Simulation summary

[r2SCAN+rVV10] BaSe3S4 (P3): calculated electronic band gap = 1.44 eV